r2SCAN+rVV10 predicts that the band of the symmetric Mo-O stretch of O bonded to Mo (one mode per cell) at the reacting site after the step Si-H* + MoO2Cl2 → Si-MoO2Cl* + HCl on H-passivated Si₀.₅Ge₀.₅(100)-2×1 surface with one H atom per dimer atom (1.2 nm² cell) (remark: one random arrangement of the alloy; the product may have lower forms) has an average bond length for the stretching mode of 1.686 angstrom and a Cartesian harmonic force constant k coupling the two atoms along their bond of 49.1 eV/Å².
r2SCAN+rVV10 gives the band of the symmetric Si-Cl stretch of Cl bonded to Si (mixed with the Si-Si stretch of Si bonded to three Cl and Si; one mode per cell) at the reacting site after the step SiHCl3(g) → SiCl3* + H* (at two bonded surface atoms (bare Si and bare Si)) on otherwise H-passivated (110) surface of Si (1.3 nm² cell) (remark: the product may have lower forms) an average bond length for the stretching mode of 2.053 angstrom, a Cartesian harmonic force constant k coupling the two atoms along their bond of 14.2 eV/Å² and a relative weight of the specified vibration in the band of 52 %.